TaW in Cmmm, (100) surface, 9.7 Å film by DFT (PBEsol) => DOS within ~0.2 eV of EF 1.254 states/eV per atom
2H-tin disulfide, atomically thin sheet, 3 layers by DFT (r2SCAN) => IP 6.98 eV [measured: SnS2 (P-3m1): ionisation energy 6.54 eV]
ordered In1.5Al0.5BN3 in P31m, trigonal by DFT (PBE) => harmonic average of the effective mass of holes over crystal directions 0.351 m0, highest Gamma-point phonon wavenumber of the calculated cell 1024 cm^-1
PtZrS2Se2 in P3m1, trigonal, Br substituting for S (next to 3 Zr), 1 in 8 by r²SCAN+D3(BJ) => substitutional energy 0.27 eV
RbSn2AsBr2 in P-6m2, S substituting for Br, 1 in 8 by DFT (PBEsol) (remark: doubtful: the moment doesn't fit the electron count, so bands are partly filled on this k-mesh) => total spin moment ms of the cell 0.651 μB, maximum spin magnetic moment on a single atom 0.038 μB
Ni4LuAs2 in P42/mnm, tetragonal, (0 0 1)-oriented surface, 3.7 Å film by DFT (PBEsol) => surface formation energy 1.68 J/m^2
rutile SnO2 in P42/mnm, Al substituting for Sn, 1 in 8 by DFT (r2SCAN) => computed largest Eg near the Fermi energy 2.149 eV, computed HOMO-LUMO energy gap ΔEHL 0.000 eV [measured: SnO2 (P42/mnm): band gap 3.6 eV (n-type)]
ordered Hf0.5Ti0.5Si in Pmn21, orthorhombic, (1 0 0)-oriented surface, 7.4 Å film by DFT (PBEsol) => DOS within ~0.2 eV of EF 0.601 states/eV per atom